{"formula": "AlAsGaP", "sg": "Pmc21", "case": "at 0.5 GPa", "xc": "HSE06@PBE", "calculated band gap [eV]": 1.80}